Simulation summary

optB88-vdW//r2SCAN+rVV10 predicts that the reaction Ru(EtCp)* + H2 → RuH(EtCp)* + H* (with that H on an atom that held the fragment) on methylated amorphous SiO2 (a model of SiOCH), with 2.8 Si-CH3 and 1.4 OH per nm², carrying the product of O-H* + Ru(EtCp)2 → O-Ru(EtCp)* + EtCpH (1.45 nm² supercell) (remark: not checked against measurements; one patch of a glass that a learned potential made; the precursor's own reaction is doubtful; the slab may have a lower form) has an E_a from the adsorbed state of 1.03 eV, a transition-state energy referenced to the reactants at infinite separation of 0.61 eV and a ΔE, separated reactants → adsorbed products of 0.54 eV.

r2SCAN+rVV10 predicts that the reaction SnH3* → SnH* + H2(g) (elimination from an adsorbed fragment; the group's H leaves with one of its own H atoms) at two bonded surface atoms (Si-SnH3 and Si-H) on otherwise H-covered Si(110) (1.25 nm² cell) (remark: not checked against measurements; a higher saddle may lie on the way; the surface rearranged as it relaxed) has an activation energy of 1.36 eV and an E_b,rev referenced to the adsorbed products of 0.88 eV.

rev-vdW-DF2//r2SCAN+rVV10 gives the etch step (*Ge)(*GeH)2GeF + HF(g) + HF(g) → (*Ge)(*GeH)GeF2 + *GeH2 + HF(g) (HF breaking the Ge-Ge chain bond, with a second HF as the proton's relay) on slab of Ge(110) whose top-layer atoms are each capped with one H (1.36 nm² surface cell) (remark: r2SCAN+rVV10 missed its lab check on barriers) an energy barrier from the adsorbed reactants to the transition state of 2.13 eV, a ΔE‡ measured from the separated reactants of 1.29 eV and a reverse activation barrier with respect to the adsorbed final state of 1.12 eV.

r2SCAN+rVV10 predicts that the reaction O-H* + HfCl4 → O-HfCl3* + HCl (first ligand exchange) on hydroxylated α-Al2O3(0001), with 5.1 terminal OH and 5.1 bridging OH per nm² (1.37 nm² supercell) (remark: this method missed its lab check on barriers; a higher saddle may lie on the way; other bonds change too) has an E_a (from the adsorbed state) of 1.48 eV and an overall energy barrier including desorption (largest rise from any state to a subsequent one) of 1.55 eV.